Simulation summary

CO2 adsorbate on the (101) surface of α-cristobalite SiO2 with a single silanol coverage of 4.9 per nm² (not dissociated, surface concentration 0.61E14 cm-2) was studied in HSE06-D3//r2SCAN+rVV10 (remark: the same calculation in r2SCAN+rVV10 missed its lab check), where its adsorbate binding energy E_b (more negative = stronger binding) equals -0.30 eV.
Hf(NEtMe)4 adsorbed on Si(111), with one CH3 on each top Si atom (coverage 0.65 per nm², intact) was studied in r2SCAN+rVV10 (remark: not checked against measurements), where its adsorbate binding energy E_b (more negative = stronger binding) equals -0.65 eV.